Simulation summary

- ordered Hf$_{1.75}$Ti$_{0.25}$N (Imm2): PET-MAD-S 1.6 (machine-learned potential) (remark: doubtful: the cell and its end members may not have kept one structure) energy of mixing from Ti2N and Hf2N in the P42/mnm structure 18.51 meV/atom